DFT results

crystal & symmetry & theory & result \\
\hline
rhombohedral Zn15Mn2La2 & R-3m & DFT-r2SCAN & minimum Mn–Mn interatomic distance 2.58 angstrom; minimum Zn–Zn interatomic distance 2.58 angstrom; distance between the nearest lanthanum and manganese atoms 3.21 angstrom \\
AuHf4N3 & P63/mmc & DFT-r2SCAN & plasma frequency ω_p 4.02 eV; rms electron group velocity at E_F 5.40 ×10⁵ m/s; resistivity–mean free path product (ρλ) 17.8 ×10⁻¹⁶ Ω m²; lowest Drude plasma frequency 2.74 eV; maximum plasma frequency 4.52 eV; resistivity scaling figure of merit ρλ for the best axis 14.2 ×10⁻¹⁶ Ω m² \\
triclinic SnFeF4 & P-1 & r2SCAN+U & Bader volume averaged over Fe sites 9.8 Å³; Bader volume averaged over Sn sites 20.2 Å³; Bader volume averaged over F sites 13.4 Å³ \\
orthorhombic Ag2Y3Ca & Pmc21 & DFT-r2SCAN & Y 4d electron count per atom (filled states) 2.2; occupied Y 4d band center relative to the Fermi level -1.20 eV; Ag 4d electron count per atom (filled states) 9.7; occupied Ag 4d band center relative to the Fermi level -5.19 eV \\
monoclinic Ni4Li3SbO8 & C2/m & r2SCAN+U & magnetic moment 0.25 μB/atom \\
monoclinic C3H5CdCl3N2 & C2/c & r2SCAN+rVV10 & Bader volume averaged over Cd sites 15.8 Å³; Bader volume averaged over C sites 11.2 Å³; Bader volume averaged over N sites 12.3 Å³; Bader volume averaged over H sites 4.7 Å³; Bader volume averaged over Cl sites 30.8 Å³ \\
SrSb2S4 & Cc & r2SCAN+rVV10 & electric field gradient V_zz at Sr 3.76 ×10²¹ V/m²; EFG asymmetry (Sr) 0.24; absolute value of eQV_zz/h at the strontium nucleus 27.7 MHz; highest zero-field quadrupole resonance frequency of the Sr nuclei 4.60 MHz \\
orthorhombic Ga6Fe6La & Immm & DFT-r2SCAN & orbital-resolved DOS at E_F for La 5d (eV⁻¹ per La atom) 0.52; orbital-resolved DOS at E_F for La 4f (eV⁻¹ per La atom) 0.071; orbital-resolved DOS at E_F for Fe 3d (eV⁻¹ per Fe atom) 0.80; orbital-resolved DOS at E_F for Ga 4s (eV⁻¹ per Ga atom) 0.032; orbital-resolved DOS at E_F for Ga 4p (eV⁻¹ per Ga atom) 0.32 \\